Simulation summary

AsNi5Te2, P replacing As in a sheet, 1 of 4 replaced by r²SCAN (remark: doubtful: the reference from which the result counts may be unsound) → change in the in-plane area per atom 6.662 %